Simulation summary

Calculations on O₂* → 2 O* on acac-precovered Ru(0001) (1.9 acac/nm²) (1.59 nm² cell, acac: acetylacetonate) with optB88-vdW//rev-vdW-DF2 (remark: the same calculation in rev-vdW-DF2 missed its lab check on clean surfaces' barriers; no saddle, as the path falls straight to the products) yield an E_max(proposed path) − E(separately adsorbed products) of 3.34 eV. Calculations on the reaction O3* → O2* + O* on Rh(111) precovered with 4.0 Cl per nm² (1.01 nm² cell) with RPBE//rev-vdW-DF2 (remark: a stray imaginary mode, so a lower structure may lie near; no saddle was found on the path) yield an E_max(proposed path) − E(separately adsorbed products) of 2.27 eV and an energy of the highest point on the proposed path relative to the gas-phase reactant of -1.31 eV.